Computed values

Pt/Ru(0001) surface (T = 250 °C, p = 100 Pa); our DFT code (PBE); lowest exchange energy with the second layer 0.61 eV; barrier of O + H 0.67 eV; barrier of OH + H 0.28 eV; log10 of the cleaning time in seconds -4.76
Os(0001) surface at a temperature of 160 °C and a pressure of 100 Pa; VASP (RPBE); lowest exchange energy with the second layer 0.00 eV; barrier of O + H 1.48 eV; barrier of OH + H 0.95 eV; log10 of the cleaning time in seconds 4.73
Pt on Rh(111) at 350 °C and 100 Pa with +1% applied strain; RPBE; lowest exchange energy with the second layer 0.43 eV; barrier of O + H 0.86 eV; barrier of OH + H 0.23 eV